Calculated properties

We ran DFT-r2SCAN on Mo3N2 [C2/m] and found that its field gradient Vzz at N is -2.06 10²¹ V/m², its asymmetry η of the gradient at N is 0.34 and its frequency of ¹⁴N's highest NQR line is 0.852 MHz.

We ran DFT-r2SCAN on LaN2 [C2/c, No. 15] and found that its field gradient Vzz at N is 2.02 10²¹ V/m², its asymmetry η of the gradient at N is 0.69 and its frequency of ¹⁴N's highest NQR line is 0.921 MHz.

We ran DFT-r2SCAN on chalcopyrite CaGeN2 and found that its field gradient Vzz at N is 4.30 10²¹ V/m², its asymmetry η of the gradient at N is 0.37 and its quadrupole coupling of ¹⁴N is 2.125 MHz.